DFT results

DFT-HSE06 gives Al2MoPt [P4/mmm] ((001)-plane biaxial strain: -2%) (remark: without LO-TO splitting) a top optical phonon of 361 cm-1.

DFT-HSE06 gives HfNbSi2C4 [P3m1] an elastic constant C33 of 382.2 GPa, an elastic constant C44 of 24.75 GPa and a Poisson's ratio (Hill average) of 0.368.

PET-OMat-S (machine-learned potential) predicts that Ge3Pb3C2 [Pmm2] has an energy of formation of 0.6 eV/atom.

BEEF-vdW gives AgCu4In [F-43m] a computed band gap of 0.0 eV.

r²SCAN+SOC gives OTe3Zn4 [P-43m] ((001)-plane biaxial strain: +1.5%) an energy relative to the unstrained cell of 2.276 meV/atom and a mean in-plane stress, positive in tension of 1.048 GPa.

SCAN+rVV10 gives ordered Zr0.5Hf0.5N [R-3m] (lattice fixed to that of YHfN2) a density of states within about 0.2 eV of the Fermi level of 0.327 states/eV per atom and a mean Fermi velocity of 7.491 10⁵ m/s.

DFT-r2SCAN gives Cu2STe2 [C2/m] ((001)-plane biaxial strain: -1.5%) a density of states within about 0.2 eV of the Fermi level of 0.440 states/eV per atom, an energy relative to the unstrained cell of 1.669 meV/atom and a mean in-plane stress, positive in tension of -0.790 GPa.

PET-MAD-S 1.6 (machine-learned potential) gives Mo2Si6W [C222] a bulk modulus of 187 GPa.

DFT-r2SCAN predicts that BaSnWO6 [P312] (on the lattice of BaPtWO6) has a computed smallest direct gap of 3.160 eV.

PET-OMAD-S (machine-learned potential) gives γ-CuTi [P4/nmm] ((100)-plane biaxial strain: -1.2%) a lowest optical phonon at the zone centre (negative if imaginary) of 175.2 cm⁻¹.

r²SCAN+rVV10 predicts that Ag2FePd3 [P4/mmm] has a density of states within about 0.4 eV of the Fermi level of 0.486 states/eV per atom, a spin polarisation near the Fermi level of -40.72 % and a largest spin moment on one atom of 3.463 μB.

DFT-PBEsol predicts that Nb2VZn [P4/mmm] has a density of states within about 0.2 eV of the Fermi level of 0.875 states/eV per atom, a mean Fermi velocity of 3.181 10⁵ m/s, a shear modulus (Hill average) of 42.44 GPa, a Young's modulus (Hill average) of 117.6 GPa, an elastic constant C11 of 230.2 GPa and an elastic constant C12 of 164.9 GPa.

DFT-HSE06 gives AgCu2I4 [P-42m] ((001) in-plane biaxial strain of +2.4%, no out-of-plane cell relaxation) an energy relative to the unstrained cell of 4.671 meV/atom and a mean in-plane stress, positive in tension of 0.929 GPa.

HISS gives AcLuSe3 [Cmcm] (remark: without LO-TO splitting) a top optical phonon of 216 cm-1.

DFT-HSE06 predicts that Ir3LaTi2 [P4/mmm] has an energy of formation of -0.9 eV/atom.

DFT-r2SCAN gives AlVO4 (aluminum vanadate) [C2/m] a lowest optical phonon at the zone centre (negative if imaginary) of 138.0 cm⁻¹, a mean lattice thermal conductivity at 300 K of 14.21 W/(m K) and a mean lattice thermal conductivity at 300 K with a single isotope of each element of 14.22 W/(m K).

DFT-PBEsol gives As2B4PSb [Pmm2] ((100) in-plane biaxial strain of +1%, no out-of-plane cell relaxation) an energy relative to the unstrained cell of 3.033 meV/atom and a mean in-plane stress, positive in tension of 3.458 GPa.

DFT-PBEsol predicts that NbP4 [C2/c] (remark: without LO-TO splitting) has a top optical phonon of 490 cm-1.

PET-MAD-S 1.6 (machine-learned potential) gives HgPb2Se5Sn2 [Cm] a shear modulus (Hill average) of 18.11 GPa, a Young's modulus (Hill average) of 46.13 GPa, a Poisson's ratio (Hill average) of 0.274, a longitudinal speed of sound in a polycrystal of 2.832 km/s, a transverse speed of sound in a polycrystal of 1.581 km/s and an elastic Debye temperature of 171.4 K.

DFT-PBEsol gives Lu2Ge2O7 [C2/m] (remark: doubtful) a hole mass (harmonic mean over directions) of 2.646 m_e.

DFT-PBEsol gives Sc2RuPd [P4/mmm] (on the lattice of Sc2RuNi) (remark: doubtful: differences from other cells or methods may come from unequal k-meshes, smearings or other settings) a lowest optical phonon at the zone centre (negative if imaginary) of 143.6 cm⁻¹.

DFT-HSE06 gives Li5InO4 [C2/m] an energy of formation of -1.8 eV/atom.

DFT-PBEsol gives AgMgSn [I4mm] (lattice fixed to that of AgInSn) a resistivity times mean free path, ρλ (along c) of 10.49 10⁻¹⁶ Ω m².

MACE-MPA-0 (machine-learned potential) gives GeRu2Ta [Fm-3m] a volume of 15 Å³/atom.